1. model native oxide of W: a-WO3, 4.1 OH nm⁻², reaction Ru(chd)(CO)3 → C9H7O3Ru* + H* (by C-H scission; Ru(chd)(CO)3 = tricarbonyl(1,3-cyclohexadiene)ruthenium), 1.46 nm² cell, gas at 10 Pa: transition-state theory on HSE06-D3(BJ)//r2SCAN+rVV10 (remark: r2SCAN+rVV10 missed its lab check on sticking probabilities; a higher saddle may lie on the way; an unconfirmed saddle; an upper limit; one patch of a glass that a learned potential made; with estimated vibrations) log10 of the surface reaction rate constant relative to the adsorbed state, k in s⁻¹, T = 250 °C -9.8